Calculated properties

| formula | case | functional | remark | result |
|---|---|---|---|---|
| oxygen vacancy near the interface between amorphous Al2O3 and ZnO(11-20) | 3.8 Å from the interface 1 plane, in ZnO, coordinated to 4 Zn | HISS | one site in one model; the same calculation in HSE06 missed its lab check | U_eff (q = +1) -0.63 eV |
| pre-reaction complex of the gas-phase ligand exchange Zr(CH3)2Cl2 + Al(CH3)3 → Zr(CH3)3Cl + Al(CH3)2Cl | spin multiplicity 1 | r2SCAN-D4//ωB97X-D3(BJ) | not checked against measurements | enthalpy relative to the separated reactants at 298 K -77.5 kJ mol⁻¹ |
| oxygen vacancy near the a-La2O3/a-SiO2 interface | 2-coordinated site (all Si) in amorphous SiO2, 3.3 Å away from interface 2 | HSE | one site in one model; this method missed its lab check | isotropic HFCC (29Si) of the atom with the largest spin population, charge state +1 -1190.3 MHz |
| A-type La2O3 | substitutional Ti impurity at the La site (TiLa), spin-polarized, total moment 0 μB at charge state +1 and 1 μB at charge state 0 | DD-r2SCAN | the carrier changes its orbital on the way; such barriers missed their lab check, and real ones can be far lower | activation barrier for capture of an electron at charge +1, Marcus model 0.00 eV |
| amorphous Ga-Zn mixed oxide with a molar Ga-to-Zn ratio of 2:1 | Zn atom (bonded to 4 O at 1.89 to 2.12 Å), pristine structure from quench run 5 | r²SCAN | such values missed their lab check; a learned potential made the glass | C_Q(⁶⁷Zn) 24.5 MHz; quadrupolar asymmetry parameter η_Q 0.52 |
| bare monoclinic ZrO2(-111) | ligand transfer O* + COCl2 → O-COCl* + Cl*, which hands Cl to a top Zr atom (originally bonded to 6 O), 1.33 nm² cell | ωB97M-V//r2SCAN+rVV10 | not checked against measurements; a lower path may exist | activation energy E_a, referenced to the adsorbed state 0.20 eV; apparent activation barrier relative to the separated reactants -0.71 eV; transition-state energy relative to the final state, E_TS − E_FS 2.36 eV; overall activation barrier (maximum energy increase from any state to a subsequent one) 0.20 eV |
| amorphous indium gallium zinc oxide with an atomic ratio of In:Ga:Zn = 1:3:2 | O atom (neighbours Zn at 1.91 Å (which has 4 O), Zn at 1.93 Å (4 O), Zn at 2.01 Å (4 O), Ga at 2.23 Å (5 O)), melt-quench model no. 5, without defects, 1 eV smearing, energy calibration from the experimental ZnO peak position | LAK with a full core hole on r2SCAN geometries | not checked against measurements; a learned potential made the glass | O K-edge XAS peak cross-section (1st of 2 peaks) 1.27 Mb; O K-edge absorption cross section at the 2nd of 2 peaks 0.74 Mb |
| a free-standing (-111) film of 6 cation layers cut from monoclinic (P21/c) HfO2 | with 2 H2O taken up on each face, doped with 2 Gd for Hf and 1 O vacancy per 44 Å² cell, dopants in the second cation layer | r2SCAN+rVV10 | not checked against measurements | average bond-vector change from doping in cation layer 1, counting from the doped side 0.49 Å; average bond-vector change from doping in cation layer 2, counting from the doped side 0.48 Å; average bond-vector change from doping in cation layer 3, counting from the doped side 0.19 Å; average bond-vector change from doping in cation layer 4, counting from the doped side 0.09 Å; average bond-vector change from doping in cation layer 5, counting from the doped side 0.04 Å; average bond-vector change from doping in cation layer 6, counting from the doped side 0.03 Å |
| a single Re adatom on monolayer 1T-HfS2 | - | transition-state theory on PBEsol | the same calculation in r2SCAN+rVV10 missed its lab check on barriers; the prefactor is assumed, and may be tenfold off | Γ_hop per path in the easiest direction at 25 °C 0.96 s⁻¹; Γ_hop per path in the easiest direction at 100 °C 450 s⁻¹; Γ_hop per path in the easiest direction at 250 °C 540000 s⁻¹; Γ_hop per path in the easiest direction at 400 °C 3e+07 s⁻¹ |
| a-Si:H with C_H = 10 at.% (simulation cell: H12Si108) | reaction Si-H + HCl → Si-Cl + H2 of one molecule with one Si-H bond, at a representative 1.49 Å bond whose attacked Si binds 2 H and 2 Si and whose leaving H binds 1 Si | rev-vdW-DF2 on r2SCAN+rVV10 geometries | not checked against measurements; a learned potential made the glass; some cells of the glass have a lower form | pre-reactive complex energy relative to the separated reactants (free molecule and empty glass) 1.38 eV |
| α-cristobalite SiO2(101) with 4.9 single silanols per nm² | reaction O-Ni(C5H5)* + H2 → O-NiH* + CpH (co-reactant's ligand exchange; following O-H* + NiCp2 → O-Ni(C5H5)* + CpH; the grafted Ni is bonded to one O of the surface), 1.63 nm² cell | transition-state theory on ωB97M-V//r2SCAN+rVV10 | r2SCAN+rVV10 missed its lab check on barriers; a spin crossing wasn't calculated; the products lie above the transition state | log10 of the reaction rate per free site in s⁻¹ from the gas at 1 Torr and 100 °C -14.6; log10 of the reaction rate per free site in s⁻¹ from the gas at 1 Torr and 200 °C -10.8; log10 of the reaction rate per free site in s⁻¹ from the gas at 1 Torr and 300 °C -8.4; log10 of the reaction rate per free site in s⁻¹ from the gas at 1 Torr and 400 °C -6.7 |
| F_1 on clean TaC(100) | - | r2SCAN+rVV10 | - | shortest distance to an Ta atom at the most stable adsorption site 1.90 Å; height h at the preferred adsorption site, above the top atom of the clean surface 2.01 Å; Bader charge at the preferred adsorption site -0.70 e; size of the adatom's Hirshfeld spin moment at its lowest-energy binding site 0.00 μ_B |
| bare Ta(110) | surface Ta atom (bonded to 10 Ta, and to Ge of the adsorbate; 0.1 Å above the adsorbate-free surface's top heavy atom) beside reacted GeH4 (split into GeH (on Ta) and 3 × H (on Ta)), coverage 0.81 per nm² | r2SCAN ΔSCF on r2SCAN+rVV10 geometries | its lab check passed, but had no case like this; other products may be lower | Ta 4f7/2 binding energy (referenced to the Fermi level, calibrated to one measured line) 22.08 eV; Ta 4f7/2 binding energy shift relative to the substrate peak 0.51 eV; Ta 4f7/2 BE shift from the substrate line (initial-state part only) 0.65 eV; screening component of the substrate-referenced tantalum 4f7/2 binding-energy shift -0.14 eV |
| amorphous In-Zn oxide (In:Zn = 5:1) | In atom (bonded to 6 O; 3.04 Å from the defect) at interstitial H (charge +1; as a hydroxyl; nearest metals Zn at 2.4 Å, In at 2.6 Å, In at 2.7 Å, In at 3.0 Å and In at 3.1 Å) | LAK on r2SCAN geometries | such values missed their lab check, which had only other elements; a learned potential made the glass | ¹¹⁵In NQCC (C_Q) 136 MHz |
| isolated Co adatom on Mo(110) whose top layer contains Cu at a fraction of 1/4 | - | r2SCAN+rVV10 | this method missed its lab check on metal adatoms; functionals disagree on its spin; the added element's arrangement is assumed | adsorption energy relative to the free atom (negative = bound) -4.204 eV |
| gas-phase dissociative ionization e⁻ + nacnac → CH3NC(CH3)CHC(CH3)NCH2⁺ + H + 2 e⁻ | parent molecule: the neutral radical of the N,N'-dimethyl-2,4-pentanediiminato ligand | CCSD(T)//ωB97X-D3(BJ) | not checked against measurements | thermochemical threshold at 0 K 9.61 eV |